Calculated properties

OH-terminated amorphous SiO2 (4.1 OH nm⁻²), N atom (in a molecule with no bond to the surface; bonded to 2 C; accepting an H bond from O) of intact adsorbed pyridine, coverage 0.69 per nm² / r2SCAN+rVV10 (remark: one small patch, and a learned potential made the glass; the surface is metastable, as it has a lower form) / interatomic distance between bonded N and C atoms: 1.34 Å / H···A hydrogen-bond length (accepted from O): 1.54 Å / z − z(top heavy atom of the adsorbate-free surface): -0.2 Å